Task: estimate the DFT-HSE06 result for Pt-site Li (Li_Pt) in tetragonal PtS (P42/mmc) (1 out of 16).
Answer: calculated largest gap near EF 1.615 eV and calculated HOMO-LUMO gap 0.000 eV
In experiments on undoped PtS (P42/mmc), the optical gap is 0.8 eV (300 K, direct).

Q: What does r2SCAN+SOC give for Ti-site Ta (Ta_Ti) (10-fold site) in rhombohedral Ti2PtNiSi2 (R3m) (1 out of 8)?
A: The calculated largest gap near EF is 0.854 eV and the calculated HOMO-LUMO gap is 0.000 eV.

Task: estimate the DFT-HSE06 result for Ru-site Zn (Zn_Ru) in rhombohedral Ba2LaRuO6 (R-3) (1 out of 4) (remark: not the ground state).
Answer: calculated largest gap near EF 1.075 eV, calculated HOMO-LUMO gap 0.000 eV and highest spin moment of any atom 1.708 Bohr magnetons

Task: estimate the r2SCAN+rVV10 result for orthorhombic Pb5CdSe3Te3 (Pmm2).
Answer: calculated largest gap near EF 0.587 eV and calculated HOMO-LUMO gap 0.587 eV

Task: estimate the SOGGA11 result for Cd substituting for Ag in AgGaPtO4 (Imma) (1 in 4) (remark: doubtful: the moment doesn't fit the electron count, so bands are partly filled on this k-mesh).
Answer: calculated largest gap near EF 0.739 eV and calculated HOMO-LUMO gap 0.000 eV

Q: What does DFT-HSE06 give for Cr substituting for Ag (site 2 of 2) in Ag3PSe4 (Pmn21) (1 in 12)?
A: The calculated largest gap near EF is 0.696 eV, the calculated HOMO-LUMO gap is 0.696 eV, the net μ_spin per cell is 5 Bohr magnetons and the highest spin moment of any atom is 4.085 Bohr magnetons.

Task: estimate the DFT-HSE06 result for trigonal MgCd7SSe7 (P3m1).
Answer: calculated largest gap near EF 1.671 eV and calculated HOMO-LUMO gap 1.671 eV

Task: estimate the DFT-HSE06 result for O-site H (H_O) (4-fold site) in orthorhombic SrSnO3 (Pnma) (1 out of 24).
Answer: calculated largest gap near EF 3.662 eV and calculated HOMO-LUMO gap 0.000 eV
Experiment gives undoped SrSnO3 (perovskite, Pnma) an optical gap of 4.06 eV.

Q: What does DFT-HSE06 give for trigonal FrAg3S2 (P-3m1)?
A: The calculated largest gap near EF is 3.035 eV and the calculated HOMO-LUMO gap is 3.035 eV.

Q: What does PBE0 give for Tl-site In (In_Tl) in rhombohedral Na2YTlBr6 (R3) (1 out of 4)?
A: The calculated largest gap near EF is 5.167 eV and the calculated HOMO-LUMO gap is 5.167 eV.

Task: estimate the DFT-HSE06 result for Al-site In (In_Al) (site 2 of 4) in kyanite (Al2SiO5) (1 out of 8).
Answer: calculated largest gap near EF 6.860 eV and calculated HOMO-LUMO gap 6.860 eV
When undoped Al2SiO5 (kyanite, P-1) is measured, the band gap is 9.4 eV (300 K, normal-incidence specular reflectance).

Q: What does DFT-PBEsol give for the neutral K vacancy (V_K) (site 1 of 2) in monoclinic K2YBiS4 (P2/m) (32-atom supercell)?
A: The calculated largest gap near EF is 2.131 eV and the calculated HOMO-LUMO gap is 0.000 eV.

Q: What does DFT-HSE06 give for a neutral Cd self-interstitial (Cd_i) in tetragonal ordered CdS0.5Te0.5 (I-42d) (40-atom supercell) (remark: doubtful)?
A: The calculated largest gap near EF is 1.014 eV and the calculated HOMO-LUMO gap is 0.705 eV.

Task: estimate the r2SCAN+rVV10 result for La-site Sc (Sc_La) in rhombohedral LaAlO3 (R-3c) (1 out of 8).
Answer: calculated largest gap near EF 4.239 eV and calculated HOMO-LUMO gap 4.239 eV
Experiment gives undoped LaAlO3 (perovskite, R-3c) a band gap of 5.6 eV.

Q: What does DFT-HSE06 give for the neutral K vacancy (V_K) in trigonal RbKPb2As2 (P3m1) (24-atom supercell)?
A: The calculated largest gap near EF is 0.628 eV and the calculated HOMO-LUMO gap is 0.000 eV.

Task: estimate the DFT-HSE06 result for Ba2Ag2SeTeF2 (P4mm).
Answer: calculated largest gap near EF 2.242 eV and calculated HOMO-LUMO gap 2.242 eV